Calculated properties

When AlPO4 (Cmcm) is calculated with a fit to the RPA's screening (on r²SCAN's bands), the screening parameter is 1.51 Å⁻¹.